Simulation summary

[r2SCAN+rVV10] Sr4AcAsSe4 (space group P4/nmm): modulus of elasticity in shear = 33 GPa, elastic modulus = 81 GPa
[r²SCAN] YCuAl (space group P-62m): formation energy per atom = -0.5 eV atom⁻¹